| formula | space group | method | remark | result |
|---|---|---|---|---|
| ScAg3Sb2 | P4mm, #99 | r2SCAN+rVV10 | - | energy above competing phases 29 meV/atom; states at Fermi level 0.25 per eV per atom |
| AsTeCl | F-43m, #216 | r2SCAN+rVV10 | with spin-orbit coupling | energy above competing phases 72 meV/atom |
| zinc phosphate | P-1, #2 | r2SCAN meta-GGA | - | energy above competing phases 14 meV/atom |
| Sc3ZrN | P6_3/mmc, #194 | r2SCAN meta-GGA | - | energy above competing phases 20 meV/atom; cohesive energy 5.38 eV/atom |
| Nb2FeCo | C2/m | r2SCAN meta-GGA | - | energy above competing phases 48 meV/atom; cohesive energy 5.63 eV/atom; states at Fermi level 0.74 per eV per atom |
| Au4Bi2S | Pm, #6 | r2SCAN+rVV10 | - | energy above competing phases 52 meV/atom; cohesive energy 3.40 eV/atom; states at Fermi level 0.26 per eV per atom |
| ScGa4N5 | Cmc21 | r2SCAN meta-GGA | - | energy above competing phases 84 meV/atom |
| NiPd2 | P-3m1, #164 | r2SCAN+rVV10 | - | energy above competing phases 8 meV/atom; states at Fermi level 0.54 per eV per atom |
| AlB8 | C2/m, #12 | r2SCAN meta-GGA | - | energy above competing phases 22 meV/atom; cohesive energy 5.92 eV/atom; states at Fermi level 0.02 per eV per atom |
| WRuIr2Pt | C2/m, #12 | r2SCAN meta-GGA | - | energy above competing phases 28 meV/atom; cohesive energy 7.11 eV/atom; states at Fermi level 0.60 per eV per atom |
| lanthanum aluminate | P2_1/m, #11 | r2SCAN meta-GGA | - | energy above competing phases 102 meV/atom |
| RbAgMoS4 | I-4 | r2SCAN+rVV10 | - | energy above competing phases 61 meV/atom |
| V12Fe5B2 | Cmmm, #65 | r2SCAN meta-GGA | - | energy above competing phases 30 meV/atom; states at Fermi level 0.57 per eV per atom |
| SrScRhS4 | P2_1/m, #11 | r2SCAN meta-GGA | - | energy above competing phases 87 meV/atom; cohesive energy 4.94 eV/atom |
| RhVS3 | P21/m | r2SCAN+rVV10 | - | energy above competing phases 22 meV/atom |
| MnRuO3(SO4) | P-1, #2 | r2SCAN+U+rVV10 | - | energy above competing phases 61 meV/atom; states at Fermi level 0.12 per eV per atom |
| ZnBe2Si3N6 | Cm, #8 | r2SCAN meta-GGA | - | energy above competing phases 52 meV/atom |
| Zn2Al2PN5 | Pc, #7 | r2SCAN+rVV10 | - | energy above competing phases -26 meV/atom |
| K2TiO2S | Cmcm, #63 | r2SCAN+rVV10 | - | energy above competing phases -23 meV/atom |
| LaSc2NbS6 | P21/c | r2SCAN+rVV10 | - | energy above competing phases 71 meV/atom |
| Co2Al2S5 | Pm, #6 | r2SCAN+rVV10 | - | energy above competing phases 19 meV/atom |
| Ir3O5 | Pmn21 | r2SCAN meta-GGA | - | energy above competing phases 51 meV/atom; states at Fermi level 0.53 per eV per atom |
| bismuth manganite | P6_3cm, #185 | r2SCAN+rVV10 | with spin-orbit coupling | energy above competing phases 122 meV/atom |
| Sr2NiIrO6 | C2/m, #12 | r2SCAN+U | - | energy above competing phases -37 meV/atom |